First-principles data

rev-vdW-DF2 predicts that hydrogen atom adsorbed on Co/Si-terminated CoSi (100) with a prior H coverage of 10.2 per nm² (1.56 nm² cell) has a shortest bond from adsorbate H to surface Co of 1.48 Å. HSE06-D3(BJ)//r²SCAN+rVV10 predicts that the ligand transfer F* + AlCl(CH3)2 → CH3* + AlFCl(CH3), which hands CH3 to a top Sc atom (originally bonded to 5 F; already with 1 CH3 in place of as many F) on five-coordinate site of ScF3(100) (1.62 nm² cell) (remark: not checked against measurements; other bonds change too; the product has a lower form) has a reaction energy (from the separated reactants to the separated products) of 1.71 eV and a desorption energy of the gaseous product of 2.18 eV. r2SCAN predicts that a Ga atom (bonded to 4 O; 2.15 Å from the defect) at an O vacancy (charge +2; the missing O was bonded to 3 Ga; nearest metals Ga at 2.2 Å, Ga at 2.5 Å, Ga at 2.6 Å, Ga at 2.8 Å and Ga at 3.1 Å) in amorphous ternary oxide containing indium and gallium in a mole ratio of 2 to 1 (remark: such values missed their lab check; a learned potential made the glass; the structure isn't a minimum in HSE06) has a quadrupole coupling C_Q of ⁷¹Ga of -15.1 MHz and a field-gradient asymmetry η of 0.57. HSE06 on r²SCAN geometries predicts that an O atom (neighbours In at 2.15 Å (which has 5 O), In at 2.16 Å (5 O), In at 2.27 Å (4 O), In at 2.33 Å (6 O); 2.94 Å from the defect) at an O vacancy (charge 0; the missing O was bonded to 3 In; nearest metals In at 1.9 Å, In at 2.0 Å, In at 2.3 Å, In at 2.5 Å and In at 3.4 Å) in non-crystalline In2O3 (remark: such values missed their lab check; a learned potential made the glass; it may ionize in a larger cell; includes a lasting rearrangement of the glass) has a quadrupole coupling C_Q of ¹⁷O of -2.07 MHz and a field-gradient asymmetry η of 0.15. DD-r²SCAN gives a N_O center in rock-salt magnesium oxide (net spin 1 μB at charge +2 and 2 μB at charge +1) (remark: one charge is never the lowest (negative U); such values missed their lab check) a relaxation energy (charge +1, from the geometry of charge +2) of 6.08 eV. TASK gives a near-interface O vacancy in SiO2/4H-SiC(1-100) (0.4 Å into the amorphous SiO2 from interface 1, at a site bonded to 2 Si) (remark: one site in one model; shallow levels aren't counted; its rebonding leaves an atom further out short of a bond; involves a charge that breaks a bond of the interface's own) a stable charge with the Fermi level at the VBM of 4H-SiC of 0.00 e and a stable charge with the Fermi level at the CBM of 4H-SiC of -1 e. rev-vdW-DF2 predicts that CH3C(CH2)OH(ads) → CH3C(CH)OH(ads) + H(ads) on the Pt(111) surface has a C-H distance in the transition state (breaking bond) of 1.52 Å, a magnitude of the transition state's imaginary frequency (rigid slab) of 779 cm-1, a net Bader charge on the adsorbate in the transition state of 0.13 e and a zero-point correction to the forward barrier of -0.15 eV. harmonic transition-state theory on optB88-vdW//rev-vdW-DF2 predicts that Al(CH3)2Cl* → Al(CH3)2* + Cl* on Al/Ni-terminated NiAl(110) with 1.2 iPr-amd per nm² (1.64 nm² cell, iPr-amd: N,N'-diisopropylacetamidinate) (remark: the same calculation in rev-vdW-DF2 missed its lab check on clean surfaces' barriers; may be too fast, as any rise to the separated fragments isn't counted) has a log10 of the forward rate constant in s⁻¹ (200 °C) of 8.1, a log10 of the forward rate constant in s⁻¹ (300 °C) of 9.0, a log10 of the forward rate constant in s⁻¹ (400 °C) of 9.5 and a log10 of the reaction probability per collision from the gas (300 °C, if the layer doesn't block it) of -1.2. PBEsol ΔSCF on r²SCAN+rVV10 geometries gives a surface O atom (bonded to Zr, and to Zr of the adsorbate; accepting an H bond from O; 0.5 Å above the adsorbate-free surface's top heavy atom) beside the adsorbed product of the step O-H* + O-Zr(C5H5)(NMe2)2* → (O)2Zr(C5H5)(NMe2)* + HNMe2 (earlier: ZrCp(NMe2)3 binds at O-H and loses NMe2 as HNMe2) on hydroxylated monoclinic ZrO2(-111) surface (4.5 bridging OH/nm²) (coverage 0.75 per nm²) (remark: its lab check passed, but had no case like this; the product may have lower forms) a core-level O 1s binding energy (from the vacuum level of the adsorbate-free surface, calibrated to one measured line) of 533.92 eV and a core-level O 1s binding-energy shift (relative to the substrate's own line) of -0.91 eV. HSE06 on r²SCAN geometries gives the metal with the most spin at an O vacancy holding one H (charge 0; with one electron trapped on metals) in amorphous mixed oxide of indium, gallium and zinc in the atomic proportions 1:2:1 (remark: not checked against measurements; a learned potential made the glass; this method's Ga and In couplings were 30 to 70% too small in two measured radicals; the isotropic part lacks core polarization; such forms are almost never the stable ones; some sites may ionize in a larger cell; some sites have a separate and much higher structure than the next lower charge's) an isotropic ⁶⁹Ga hyperfine coupling (mean over 11 sites where that is Ga) of 2340 MHz, an isotropic ⁶⁹Ga hyperfine coupling (lowest of 11 sites where that is Ga) of 1061 MHz, an isotropic ⁶⁹Ga hyperfine coupling (highest of 11 sites where that is Ga) of 4143 MHz, a scatter (1σ) of the isotropic ⁶⁹Ga hyperfine coupling (over 11 sites where that is Ga) of 1066 MHz, an isotropic ⁶⁹Ga hyperfine coupling (mean over the 7 sites where it's bonded to 3 O) of 2122 MHz and an isotropic ⁶⁹Ga hyperfine coupling (mean over the 3 sites where it's bonded to 3 O and 1 H) of 2531 MHz. PBEsol gives HfO2 (polar orthorhombic, No. 29) doped with Al and W on 6.25% and 3.12% of the cation sites respectively (stress-free, one quasi-random Hf29Al2WO64 cell, uniform polarization reversal through the tetragonal structure) (remark: not checked against measurements; the tetragonal structure is distorted) a switching barrier of 47.2 meV per formula unit, an energy of the reversed state relative to the start, with the dopants left in place of 9.2 meV per formula unit and a spontaneous polarization (half the charge switched along c) of 49.3 μC/cm². PBEsol on r²SCAN geometries gives an additional zinc atom in the amorphous MoN matrix (relaxed from the largest voids, mean over sites) (remark: not checked against measurements; a learned potential made the glass) a solution energy (against bulk Zn) of 0.66 eV. B3LYP-D4/C-PCM predicts that the aqueous cleavage of the Si-Ge bond of Si(GeH3)(OH)F-GeH3 (a cluster model of SiGe) by water (3 further explicit waters, in pure water, associative path) (remark: this method missed its lab check; ωB97M-V's barriers for Ge and SiGe are far above those from measured etch rates) has a Gibbs energy rise at 25 °C (between the two points that set ωB97M-V's barrier) of 78.6 kJ/mol. r²SCAN+rVV10 gives the etch step CH2F2(g) → CH2F (on 1 O and 1 Sr) + F (on 2 Sr), with the surface's Ti-O and Sr-O parted (CH2F2 breaking its C-F bond) on pristine SrO-terminated (001) facet of SrTiO3 in its tetragonal phase (1.21 nm² cell) a zero-point correction to the activation barrier (from the adsorbed state) of -0.07 eV, a zero-point correction to the transition-state energy (relative to the separated reactants) of -0.04 eV, a zero-point correction to the adsorption energy before reaction of 0.03 eV and a zero-point correction to the reaction energy (from the separated reactants to the product) of 0.01 eV. rev-vdW-DF2 predicts that the band of the rock of CH3 bonded to N (the highest in wavenumber of 3 such; 2 modes per cell) at the reacting site after the step N-H* + HfCp(NMe2)3 → N-Hf(C5H5)(NMe2)2* + HNMe2 on β-Si3N4(0001) with 6.0 NH2 and 6.0 NH per nm² (1.5 nm² cell) (remark: not checked against measurements; the product may have lower forms) has an infrared intensity (per cell, field normal to the surface) of 3.4 km/mol. B3LYP-D4/C-PCM gives third intermediate, HF2⁻(aq) cleavage of Si-N in Si(NHSiH3)2(NH2)-NHSiH3 (Si₃N₄ cluster) (3 further explicit waters, etchant at 1 mol/L, associative path; at this point: adduct) a Si-N distance (bond to the leaving group) of 1.853 Å and an angle between the new bond and the bond to the leaving group of 89 degrees.